Simulation summary

r2SCAN+rVV10 run on Ac4Ga2AsN5 (C2/c) finished: density = 8.52 g/cm³, energy above competing phases = 158 meV/atom, cohesive energy = 5.15 eV/atom